monoclinic SrP2 (space group #14), (001)-oriented surface, thickness t = 5.9 Å | sX-LDA (remark: doubtful: it includes the strain energy of another functional's geometry) | surface energy per unit area: 0.67 J/m2
monoclinic SnGeSeTe (space group #9), (010)-oriented surface, thickness t = 12.6 Å | N12 (remark: doubtful: it includes the strain energy of another functional's geometry) | surface energy per unit area: 0.12 J/m2
AcCN2F (space group P21/m), (010) surface, 6.2 Å film | PBEsol | surface energy per unit area: 0.73 J/m2
L12 TiCo3 (space group Pm-3m), (311) surface, 4.3 Å film | MEAM (force field) | surface energy per unit area: 2.63 J/m2
cubic VRuCoGa (space group #216), (110)-oriented surface, thickness t = 4.1 Å | PBEsol | surface energy per unit area: 2.15 J/m2
LaHfRh2 (space group P4/mmm), (110) surface, 9.2 Å film | PET-MAD-S 1.6 (machine-learned potential) | surface energy per unit area: 1.29 J/m2
hexagonal close-packed Ba, (10-10)-oriented surface, thickness t = 3.8 Å | TM (remark: doubtful: it includes the strain energy of another functional's geometry) | surface energy per unit area: 0.49 J/m2
tetragonal Mg2NiAg (space group #123), (110)-oriented surface, thickness t = 15.2 Å | mBEEF (remark: doubtful: it includes the strain energy of another functional's geometry) | surface energy per unit area: 1.12 J/m2
tetragonal Ba3Mg2 (space group #123), (110)-oriented surface, thickness t = 12.1 Å | HSE06 (remark: doubtful: it includes the strain energy of another functional's geometry) | surface energy per unit area: 0.37 J/m2
SrReF6 (space group Fm-3m), (001) surface, 13.0 Å film | SevenNet-0+D3(BJ) (machine-learned potential) | surface energy per unit area: 0.34 J/m2
Fe4Rh5Zn (space group P4/mmm), (110) surface, 4.2 Å film | HSEsol (remark: doubtful: it includes the strain energy of another functional's geometry) | surface energy per unit area: 2.33 J/m2
orthorhombic Sc3Mn2PdGe3 (space group #38), (010)-oriented surface, thickness t = 11.3 Å | PBEsol (remark: not the ground state) | surface energy per unit area: 2.06 J/m2
tetragonal AgCu (space group #129), (100)-oriented surface, thickness t = 8.5 Å | PET-MAD-S 1.6 (machine-learned potential) | surface energy per unit area: 1.32 J/m2
tetragonal V3Ni2 (space group #139), (001)-oriented surface, thickness t = 9.5 Å | PBEsol | surface energy per unit area: 3.27 J/m2
Pd2Si (space group Fm-3m), (311) surface, 11.9 Å film | HISS (remark: doubtful: it includes the strain energy of another functional's geometry) | surface energy per unit area: 1.45 J/m2
monoclinic Al2Ge2O7 (space group #14), (010)-oriented surface, thickness t = 14.4 Å | PBEsol | surface energy per unit area: 1.09 J/m2